DFT results

α-cristobalite SiO2(101) with 4.9 single silanols per nm², etch step (*O)3SiF + SF4(g) → (*O)2SiF2 + *OSF3 (SF4 breaking the Si-O back bond), 1.63 nm² cell by HSE06-D3(BJ)//r2SCAN+rVV10 with a ωB97M-V cluster correction (remark: not checked against measurements) -> adsorption energy before reaction (negative if bound) -0.52 eV, reaction energy (from the separated reactants to the product) 0.59 eV
Si(100)-(2×1), with one H on each dimer atom, etch step (*Si)2SiCl2 + Cl2(g) → (*Si)SiCl3 + *SiCl (Cl2 breaking the Si-Si back bond; once the site has reacted with 1 HCl), 1.18 nm² cell by RPBE//r2SCAN+rVV10 (remark: not checked against measurements) -> adsorption energy before reaction (negative if bound) 0.17 eV, reaction energy (from the separated reactants to the product) -1.21 eV, reaction energy (from the separated reactants to the product, at the best site found) -1.46 eV
Si<sub>0.5</sub>Ge<sub>0.5</sub>(100)-(2×1) with one H per dimer atom, etch step (*Ge)2(*GeH)SiH + H2O(g) → (*Ge)2SiH(OH) + *GeH2 (H2O breaking the Si-Ge dimer bond), initial Si site coordination: 1 H at 1.49 Å + 3 Ge at 2.38/2.39/2.44 Å, A<sub>cell</sub> = 1.22 nm² by r2SCAN+rVV10 (remark: not checked against measurements; one random arrangement of the alloy) -> adsorption energy before reaction (negative if bound) -0.19 eV, reaction energy (from the separated reactants to the product) -0.70 eV, reaction energy (from the separated reactants to the product, at the best site found) -0.77 eV